Computed values

Within TASK, an Al vacancy near the interface of Al2O3 on Al0.25Ga0.75N(0001) (4.1 Å into the Al0.25Ga0.75N from interface 2, the N face, (000-1), of Al0.25Ga0.75N against Al2O3, at a site bonded to 4 N) (remark: one site in one model; the defect moves or rebonds away from this site; the same calculation in HSE06 missed its lab check) is found to have an ε(+3/0) − E_VBM, Al0.25Ga0.75N of 0.26 eV.